Computed values

* 4H-SiC [P63mc], substitutional arsenic on the silicon site neighboring substitutional vanadium on the silicon site, at the h site of Si and the k site of Si, spin moment 1 μB in charge state +1 and 2 μB in charge state 0: DD-r²SCAN ΔQ in the one-dimensional configuration coordinate diagram (+1/0) 0.65 amu^½ Å, largest atom displacement on changing charge state, +1/0 0.07 Å
* monoclinic HfO2, nearest-neighbor S_O–H_i pair, 3-fold Hf-coordinated O site, mean distance 2.08 Å, total magnetic moment 1 μB for q = 0 and 0 μB for q = -1: r2SCAN (remark: one charge is never the lowest (negative U)) ΔQ in the one-dimensional configuration coordinate diagram (0/-1) 4.15 amu^½ Å, largest atom displacement on changing charge state, 0/-1 0.55 Å
* α-quartz SiO2, nearest-neighbor Zr_Si–V_Si pair, μ_tot(q = 0) = 0 μB, μ_tot(q = -1) = 1 μB: r2SCAN ΔQ in the one-dimensional configuration coordinate diagram (0/-1) 8.87 amu^½ Å, largest atom displacement on changing charge state, 0/-1 1.28 Å
* anatase TiO2 [I41/amd], vacancy of Ti, net spin 1 μB at charge -1 and 0 μB at charge -2, in a metastable form at charge -1: DD-r²SCAN (remark: one charge is never the lowest (negative U)) ΔQ in the one-dimensional configuration coordinate diagram (-1/-2) 4.17 amu^½ Å, largest atom displacement on changing charge state, -1/-2 0.56 Å
* cubic Y2O3, point defect Sb_Y, 6-fold O-coordinated Y site, mean distance 2.28 Å, total magnetic moment 1 μB for q = -3 and 0 μB for q = -4: DD-r²SCAN (remark: it has rearranged away from the named sites; one charge is never the lowest (negative U); the same atoms are lower as another defect) ΔQ in the one-dimensional configuration coordinate diagram (-3/-4) 3.05 amu^½ Å, largest atom displacement on changing charge state, -3/-4 0.22 Å
* alpha-quartz GeO2 [P3121], vacancy of Ge, net spin 1 μB at charge -3 and 0 μB at charge -4: DD-r²SCAN (remark: one charge is never the lowest (negative U); an unsure charge correction) ΔQ in the one-dimensional configuration coordinate diagram (-3/-4) 10.27 amu^½ Å, largest atom displacement on changing charge state, -3/-4 0.80 Å
* diamond cubic Si [Fd-3m], S on Si's site next to interstitial O, net spin 0 μB at charge +2 and 1 μB at charge +1: HSE06 ΔQ in the one-dimensional configuration coordinate diagram (+2/+1) 2.48 amu^½ Å, largest atom displacement on changing charge state, +2/+1 0.24 Å
* β-Si3N4, nearest-neighbor P_Si–V_N pair, 3-fold Si-coordinated N site, mean distance 1.74 Å, total magnetic moment 1 μB for q = -1 and 0 μB for q = -2: HSE06 (remark: one charge is never the lowest (negative U)) ΔQ in the one-dimensional configuration coordinate diagram (-1/-2) 2.70 amu^½ Å, largest atom displacement on changing charge state, -1/-2 0.36 Å
* wurtzite GaN, nearest-neighbor Mg_Ga–V_Ga pair, μ_tot(q = -1) = 3 μB, μ_tot(q = -2) = 2 μB: HISS (remark: the spin is unsure; the pair isn't bound at some charges) ΔQ in the one-dimensional configuration coordinate diagram (-1/-2) 1.82 amu^½ Å, largest atom displacement on changing charge state, -1/-2 0.12 Å
* beta-Ga2O3 [C2/m], Li on Ga's site next to interstitial H, on the Ga site with 4 O neighbours at a mean 1.84 Å, net spin 2 μB at charge +1 and 1 μB at charge 0: HSE06 ΔQ in the one-dimensional configuration coordinate diagram (+1/0) 2.34 amu^½ Å, largest atom displacement on changing charge state, +1/0 0.24 Å
* orthorhombic Si2N2O [Cmc21], point defect Ni_Si, μ_tot(q = +1) = 5 μB, μ_tot(q = 0) = 4 μB: r2SCAN (remark: the spin is unsure; one charge would lose its carrier to a band) ΔQ in the one-dimensional configuration coordinate diagram (+1/0) 1.04 amu^½ Å, largest atom displacement on changing charge state, +1/0 0.09 Å
* cubic BN [F-43m], point defect Mg_B, μ_tot(q = +1) = 2 μB, μ_tot(q = 0) = 1 μB: HISS ΔQ in the one-dimensional configuration coordinate diagram (+1/0) 1.02 amu^½ Å, largest atom displacement on changing charge state, +1/0 0.11 Å
* rock-salt MgO, point defect Ag_Mg, μ_tot(q = +2) = 1 μB, μ_tot(q = +1) = 2 μB: HSE06 ΔQ in the one-dimensional configuration coordinate diagram (+2/+1) 1.30 amu^½ Å, largest atom displacement on changing charge state, +2/+1 0.13 Å
* zinc-blende GaAs, point defect Ga_As, μ_tot(q = -1) = 1 μB, μ_tot(q = -2) = 0 μB: HSE06 ΔQ in the one-dimensional configuration coordinate diagram (-1/-2) 2.42 amu^½ Å, largest atom displacement on changing charge state, -1/-2 0.11 Å
* an O vacancy near the interface of orthorhombic Hf0.5Zr0.5O2(100) on amorphous Al2O3, 3.3 Å into the orthorhombic Hf0.5Zr0.5O2 from interface 1, at a site bonded to 1 Hf + 2 Zr: HSE06 (remark: one site in one model; this method missed its lab check; includes rebonding) ΔQ = (Σ mi ΔR_i²)^½ between charge states 0 and -2 10.1 amu^½ Å
* alpha-Al2O3, nearest-neighbor Si_Al–H_i pair, μ_tot(q = 0) = 0 μB, μ_tot(q = -1) = 1 μB: HSE06 ΔQ in the one-dimensional configuration coordinate diagram (0/-1) 1.63 amu^½ Å, largest atom displacement on changing charge state, 0/-1 0.15 Å